Q: What does rev-vdW-DF2 give for Ru(C2H5)Cp(CO)2 adsorbed on Ru(10-15)?
A: The shortest bond from adsorbate Ru to surface Ru is 2.56 Å, the shortest bond from adsorbate C to surface Ru is 2.05 Å, the shortest bond from adsorbate O to surface Ru is 2.08 Å, the longest Ru-C bond length within the adsorbate is 2.21 Å, the longest C-C bond length within the adsorbate is 1.52 Å and the longest C-O bond length within the adsorbate is 1.27 Å.